First-principles data

formula & space group & system & theory & result \\
\hline
intermetallic WPt$_{12}$Cu$_3$ & P4/mmm, #123 & Ni$_{Pt}$ defect (site 5 of 5), x_Ni = 4.17% & r²SCAN & density of states within about 0.4 eV of the Fermi level 0.820 states/eV per atom; net spin moment of the cell 0.002 μB; largest spin moment on one atom 0.001 μB \\
intermetallic Rh$_2$ZnIn$_2$ & P4/mbm, #127 & - & r²SCAN & density of states within about 0.4 eV of the Fermi level 0.391 states/eV per atom \\
Fe$_7$NiB$_4$ (iron nickel boride) & Amm2, #38 & neutral V$_{B}$ defect, 36-atom host supercell & GGA-PBEsol & density of states within about 0.4 eV of the Fermi level 0.855 states/eV per atom; spin polarisation near the Fermi level -4.68 %; net spin moment of the cell 35.39 μB; largest spin moment on one atom 2.144 μB \\
La$_2$Pt$_3$AgSi$_4$ (lanthanum platinum silver silicide) & P$\bar{4}$m2, #115 & Ge$_{Si}$ defect (site 1 of 3), x_Ge = 25% & GGA-PBEsol & density of states within about 0.4 eV of the Fermi level 0.450 states/eV per atom \\
intermetallic Ta$_3$TiMo$_5$ & Cm, #8 & - & r²SCAN & density of states within about 0.4 eV of the Fermi level 0.781 states/eV per atom; energy of mixing from Ti4Mo5 and Ta4Mo5 in the Fmmm structure 1.974 meV/atom \\
Ti3Fe2Cu & P4/mmm & - & DFT-LDA & density of states within about 0.4 eV of the Fermi level 0.764 states/eV per atom \\
AuCu2Mg & F222 & - & HSE & density of states within about 0.4 eV of the Fermi level 0.245 states/eV per atom \\
HfVAl2 & P4/mmm & - & SG4 & density of states within about 0.4 eV of the Fermi level 0.791 states/eV per atom \\